First-principles data

- clean surface of InGaZnO4 in the amorphous phase, C atom (bonded to 3 H and N; one of 2 alike) of intact adsorbed SiMe3(NMe2), at a coverage of 0.86/nm²: HSE06 ΔSCF on r2SCAN+rVV10 geometries (remark: its lab check passed, but had no case like this; one small patch, and a learned potential made the glass) C 1s core-electron binding energy (CEBE) from the adsorbate-free substrate's vacuum level on a scale anchored to one measured line 291.63 eV